Calculated properties

According to rev-vdW-DF2, a SiH4 adsorbate on Si-terminated TaSi2(10-12) bearing 9.2 Cl atoms nm⁻² (1.53 nm² cell) (remark: the surface itself rearranges; an adsorbed state may be short-lived; the layer has a lower arrangement that the search missed; may include a further rebuilding of the surface; the layer is metastable) has a Si-H bond length within the adsorbate of 1.49 Å.
At the rev-vdW-DF2 level, SiH4(ads) on NiSi2(111) (Si-term., 5.2 CH2CHCH2/nm² preadsorbed) (1.15 nm² cell) (remark: the surface itself rearranges; the layer has a lower arrangement that the search missed; the search may have missed a lower arrangement of the layer) shows a Si-H bond length within the adsorbate of 1.49 Å.